Simulation summary

Calculations on Pd8AgZn2 (Immm) with PET-OMat-S (machine-learned potential) yield a polycrystalline shear modulus in the Voigt-Reuss-Hill approximation of 38.02 GPa, a VRH Young's modulus of 104.3 GPa, a ν_H of 0.372, an aggregate compressional wave velocity V_P of 4.217 km/s, an aggregate shear-wave velocity V_S of 1.906 km/s and a Θ_D (elastic) of 255.4 K.

With rigid-ion Morse (force field), we obtain for Ba3ZnNi2O6 (C2) a polycrystalline shear modulus in the Voigt-Reuss-Hill approximation of 28.22 GPa, a VRH Young's modulus of 75.24 GPa, a max. Γ phonon freq. (computed cell) of 708.2 cm⁻¹, a mixing enthalpy with respect to P3121 BaZnO2 and P3121 BaNiO2 of -0.019 meV atom⁻¹, a ν_H of 0.333 and an aggregate compressional wave velocity V_P of 4.503 km/s.

Calculations on LaPdMnGe2 (I-4m2) with SevenNet-l3i5 (machine-learned potential) yield a polycrystalline shear modulus in the Voigt-Reuss-Hill approximation of 28.83 GPa, a VRH Young's modulus of 77.32 GPa, an elastic constant C11 of 123.4 GPa, an elastic constant C12 of 55.36 GPa, an elastic constant C13 of 69.13 GPa and an elastic constant C33 of 96.88 GPa.

Calculations on AgCd2AlTe4 (I-42m) with PET-MAD-S 1.6+D3(BJ) (machine-learned potential) yield a polycrystalline shear modulus in the Voigt-Reuss-Hill approximation of 13.63 GPa, a VRH Young's modulus of 37.07 GPa, an elastic constant C11 of 54.83 GPa, an elastic constant C12 of 38.98 GPa, an elastic constant C13 of 38.67 GPa and an elastic constant C33 of 53.39 GPa.

Calculations on Pt8Pd (I4/mmm) with PET-MAD-S 1.6 (machine-learned potential) yield a polycrystalline shear modulus in the Voigt-Reuss-Hill approximation of 31.18 GPa, a VRH Young's modulus of 89.14 GPa, an elastic constant C11 of 263.4 GPa, an elastic constant C12 of 175.8 GPa, an elastic constant C13 of 194.2 GPa and an elastic constant C33 of 238.3 GPa.

With MACE-MPA-0 (machine-learned potential), we obtain for PdZn5 (Amm2) a polycrystalline shear modulus in the Voigt-Reuss-Hill approximation of 31.11 GPa, a VRH Young's modulus of 82.88 GPa, a ν_H of 0.332, an aggregate compressional wave velocity V_P of 3.890 km/s, an aggregate shear-wave velocity V_S of 1.950 km/s and a Θ_D (elastic) of 266.1 K.

Calculations on In2Ga2AlAs5 (I-4m2) with PET-OMAD-S (machine-learned potential) yield a polycrystalline shear modulus in the Voigt-Reuss-Hill approximation of 29.75 GPa, a VRH Young's modulus of 76.52 GPa, an elastic constant C11 of 107.0 GPa, an elastic constant C12 of 25.18 GPa, an elastic constant C13 of 46.42 GPa and an elastic constant C33 of 86.75 GPa.

With PET-OMat-S (machine-learned potential), we obtain for PtNi2B (Cmcm) a polycrystalline shear modulus in the Voigt-Reuss-Hill approximation of 57.30 GPa, a VRH Young's modulus of 158.2 GPa, a ν_H of 0.381, an aggregate compressional wave velocity V_P of 4.866 km/s, an aggregate shear-wave velocity V_S of 2.137 km/s and a Θ_D (elastic) of 326.0 K.

With PET-MAD-S 1.6 (machine-learned potential), we obtain for ordered Ta0.5Nb0.5As (Pc) a polycrystalline shear modulus in the Voigt-Reuss-Hill approximation of 91.22 GPa, a VRH Young's modulus of 229.3 GPa, a max. Γ phonon freq. (computed cell) of 276.4 cm⁻¹, a ν_H of 0.257, an aggregate compressional wave velocity V_P of 5.263 km/s and an aggregate shear-wave velocity V_S of 3.011 km/s.

With PET-OMat-S (machine-learned potential), we obtain for Lu2Ni2Sn (P4/mbm) a polycrystalline shear modulus in the Voigt-Reuss-Hill approximation of 45.81 GPa, a VRH Young's modulus of 118.2 GPa, an elastic constant C11 of 144.7 GPa, an elastic constant C12 of 66.28 GPa, an elastic constant C13 of 70.77 GPa and an elastic constant C33 of 138.2 GPa.

With PET-OMat-S+D3(BJ) (machine-learned potential), we obtain for Al8PAs3Sb4 (R3m) a polycrystalline shear modulus in the Voigt-Reuss-Hill approximation of 32.83 GPa, a VRH Young's modulus of 83.87 GPa, an elastic constant C11 of 110.1 GPa, an elastic constant C12 of 39.34 GPa, an elastic constant C13 of 35.55 GPa and an elastic constant C33 of 124.7 GPa.

With PET-MAD-S 1.6 (machine-learned potential), we obtain for Sc2Te3 (C2/m) a polycrystalline shear modulus in the Voigt-Reuss-Hill approximation of 28.49 GPa, a VRH Young's modulus of 69.12 GPa, a ν_H of 0.213, an aggregate compressional wave velocity V_P of 3.874 km/s, an aggregate shear-wave velocity V_S of 2.339 km/s and a Θ_D (elastic) of 247.4 K.

Calculations on CsRbBr2F2 (Cmcm) with LDA yield a polycrystalline shear modulus in the Voigt-Reuss-Hill approximation of 10.57 GPa, a VRH Young's modulus of 28.31 GPa, a max. Γ phonon freq. (computed cell) of 309.4 cm⁻¹, a ν_H of 0.339, an aggregate compressional wave velocity V_P of 3.136 km/s and an aggregate shear-wave velocity V_S of 1.550 km/s.

With SevenNet-0 (machine-learned potential), we obtain for Cr3CN (Cmcm) a polycrystalline shear modulus in the Voigt-Reuss-Hill approximation of 77.88 GPa, a VRH Young's modulus of 215.2 GPa, a ν_H of 0.381, an aggregate compressional wave velocity V_P of 7.732 km/s, an aggregate shear-wave velocity V_S of 3.385 km/s and a Θ_D (elastic) of 549.2 K.

Calculations on Rb2Cd2SSe2 (C2/m) with PBEsol yield a polycrystalline shear modulus in the Voigt-Reuss-Hill approximation of 9.76 GPa, a VRH Young's modulus of 25.60 GPa, a ν_H of 0.311, an aggregate compressional wave velocity V_P of 2.800 km/s and an aggregate shear-wave velocity V_S of 1.466 km/s.

With PET-MAD-S 1.6 (machine-learned potential), we obtain for Zr2TiN2 (C2/m) a polycrystalline shear modulus in the Voigt-Reuss-Hill approximation of 117.0 GPa, a VRH Young's modulus of 289.2 GPa, a ν_H of 0.236, an aggregate compressional wave velocity V_P of 7.308 km/s, an aggregate shear-wave velocity V_S of 4.298 km/s and a Θ_D (elastic) of 595.0 K.

With MACE-MPA-0 (machine-learned potential), we obtain for Ta4NbPt (Amm2) a polycrystalline shear modulus in the Voigt-Reuss-Hill approximation of 65.66 GPa, a VRH Young's modulus of 179.4 GPa, a max. Γ phonon freq. (computed cell) of 203.1 cm⁻¹, a ν_H of 0.366, an aggregate compressional wave velocity V_P of 4.445 km/s and an aggregate shear-wave velocity V_S of 2.042 km/s.

Calculations on Ga2Al2P3As (Cmm2) with PBEsol yield a polycrystalline shear modulus in the Voigt-Reuss-Hill approximation of 47.08 GPa, a VRH Young's modulus of 118.6 GPa, a ν_H of 0.259, a Vickers hardness H_V from an empirical formula of 7.110 GPa, an aggregate compressional wave velocity V_P of 6.351 km/s and an aggregate shear-wave velocity V_S of 3.621 km/s.

With PET-MAD-S 1.6 (machine-learned potential), we obtain for Zr4Ti4Zn4GaSi3 (I222) a polycrystalline shear modulus in the Voigt-Reuss-Hill approximation of 53.95 GPa, a VRH Young's modulus of 140.1 GPa, a max. Γ phonon freq. (computed cell) of 328.9 cm⁻¹, a mixing enthalpy with respect to I-4m2 ZrTiZnGa and I-4m2 ZrTiZnSi of -3.039 meV atom⁻¹, a ν_H of 0.298 and an aggregate compressional wave velocity V_P of 5.543 km/s.

With PET-OMat-S (machine-learned potential), we obtain for Fe3RuP4 (C2) a polycrystalline shear modulus in the Voigt-Reuss-Hill approximation of 55.37 GPa, a VRH Young's modulus of 151.3 GPa, a max. Γ phonon freq. (computed cell) of 447.6 cm⁻¹, a mixing enthalpy with respect to Immm RuP and Immm FeP of 30.65 meV atom⁻¹, a ν_H of 0.366 and an aggregate compressional wave velocity V_P of 6.262 km/s.

With PET-OMat-S (machine-learned potential), we obtain for Ta4NbFe (C2/m) a polycrystalline shear modulus in the Voigt-Reuss-Hill approximation of 50.85 GPa, a VRH Young's modulus of 140.1 GPa, a max. Γ phonon freq. (computed cell) of 224.1 cm⁻¹, a mixing enthalpy with respect to C2/m Ta5Fe and C2/m Nb5Fe of -21.12 meV atom⁻¹, a ν_H of 0.377 and an aggregate compressional wave velocity V_P of 4.258 km/s.

Calculations on ordered ZnSe0.25Te0.75 (P3m1) with PBEsol yield a polycrystalline shear modulus in the Voigt-Reuss-Hill approximation of 24.24 GPa, a VRH Young's modulus of 63.06 GPa, an elastic constant C11 of 86.89 GPa and an elastic constant C12 of 38.99 GPa.

With PET-OMat-S (machine-learned potential), we obtain for SrCaCuN (Cmcm) a polycrystalline shear modulus in the Voigt-Reuss-Hill approximation of 26.19 GPa, a VRH Young's modulus of 65.42 GPa, a ν_H of 0.249, an aggregate compressional wave velocity V_P of 4.468 km/s, an aggregate shear-wave velocity V_S of 2.583 km/s and a Θ_D (elastic) of 306.0 K.

With MACE-MPA-0 (machine-learned potential), we obtain for PuSe (Fm-3m) a polycrystalline shear modulus in the Voigt-Reuss-Hill approximation of 39.05 GPa, a VRH Young's modulus of 97.27 GPa, an elastic constant C11 of 173.1 GPa, an elastic constant C12 of 8.97 GPa, an elastic constant C44 of 22.54 GPa and a ν_H of 0.245.

With PET-MAD-S 1.6 (machine-learned potential), we obtain for Be3ZnTe2S2 (Cmm2) a polycrystalline shear modulus in the Voigt-Reuss-Hill approximation of 43.60 GPa, a VRH Young's modulus of 107.8 GPa, a max. Γ phonon freq. (computed cell) of 550.1 cm⁻¹, a mixing enthalpy with respect to P-43m Be3ZnTe4 and P-43m Be3ZnS4 of 97.67 meV atom⁻¹, a ν_H of 0.236 and an aggregate compressional wave velocity V_P of 5.379 km/s.

Calculations on Ti4Nb4Mo4Co3Cu (P-43m) with MACE-MPA-0 (machine-learned potential) yield a polycrystalline shear modulus in the Voigt-Reuss-Hill approximation of 66.82 GPa, a VRH Young's modulus of 179.3 GPa, a max. Γ phonon freq. (computed cell) of 268.6 cm⁻¹, a mixing enthalpy with respect to F-43m TiNbMoCo and F-43m TiNbMoCu of 5.888 meV atom⁻¹, a ν_H of 0.342 and an aggregate compressional wave velocity V_P of 5.856 km/s.

Calculations on ordered Hf2Ge0.5Si0.5 (P4/mcc) with PET-OMat-S (machine-learned potential) yield a polycrystalline shear modulus in the Voigt-Reuss-Hill approximation of 88.95 GPa, a VRH Young's modulus of 218.4 GPa, an elastic constant C11 of 236.0 GPa, an elastic constant C12 of 85.10 GPa, an elastic constant C13 of 79.12 GPa and an elastic constant C33 of 242.8 GPa.

With BEEF-vdW, we obtain for BaO (F-43m) a polycrystalline shear modulus in the Voigt-Reuss-Hill approximation of 9.80 GPa, a VRH Young's modulus of 27.48 GPa, an elastic constant C11 of 52.80 GPa, an elastic constant C12 of 44.02 GPa, an elastic constant C44 of 16.62 GPa and a ν_H of 0.402. Experimentally, BaO (Fm-3m) has a shear modulus of 36.7 GPa. Experimentally, BaO (rock salt, Fm-3m) has a Poisson's ratio of 0.282 (280 K, adiabatic, Hill average of single-crystal constants, ultrasonic pulse).

Calculations on Pd2AuCu2 (C2/m) with EAM (force field) yield a polycrystalline shear modulus in the Voigt-Reuss-Hill approximation of 38.60 GPa, a VRH Young's modulus of 106.9 GPa, a ν_H of 0.384, an aggregate compressional wave velocity V_P of 4.035 km/s, an aggregate shear-wave velocity V_S of 1.750 km/s and a Θ_D (elastic) of 243.3 K.

Calculations on ordered RbCl0.8I0.2 (I4/mmm) with PET-OMat-S (machine-learned potential) yield a polycrystalline shear modulus in the Voigt-Reuss-Hill approximation of 6.63 GPa, a VRH Young's modulus of 16.85 GPa, an elastic constant C11 of 20.64 GPa, an elastic constant C12 of 11.47 GPa, an elastic constant C13 of 4.53 GPa and an elastic constant C33 of 27.90 GPa.

Calculations on Ba2Au3 (Cmcm) with PET-OMAD-S (machine-learned potential) yield a polycrystalline shear modulus in the Voigt-Reuss-Hill approximation of 14.31 GPa, a VRH Young's modulus of 38.26 GPa, a ν_H of 0.337, an aggregate compressional wave velocity V_P of 2.440 km/s, an aggregate shear-wave velocity V_S of 1.210 km/s and a Θ_D (elastic) of 131.0 K.

With PET-OMat-S (machine-learned potential), we obtain for Ga2Al2B3As7 (I-4m2) a polycrystalline shear modulus in the Voigt-Reuss-Hill approximation of 52.41 GPa, a VRH Young's modulus of 130.2 GPa, an elastic constant C11 of 156.6 GPa, an elastic constant C12 of 30.95 GPa, an elastic constant C13 of 58.94 GPa and an elastic constant C33 of 148.2 GPa.